When La8Ru3Rh2 (C2/m) is calculated with DFT-r2SCAN, the V/N is 30 Å³ per atom.

When CoInLa (Pnma) is calculated with DFT-r2SCAN, the V/N is 23 Å³ per atom.

We ran DFT-r2SCAN on Ba2N4NaTc (Pmmn) and found that its V/N is 19 Å³ per atom.

We ran DFT-r2SCAN on MnNiRh14 (P4/mmm) and found that its V/N is 14 Å³ per atom.